[a fit to the RPA's screening (on r²SCAN's bands)] wurtzite aluminum antimonide (P6_3mc, No. 186): inverse range of the dielectric screening = 1.13 Å⁻¹
[HSE06] Sc2GeSe (R-3m, No. 166): theoretical band gap Eg = 0.00 eV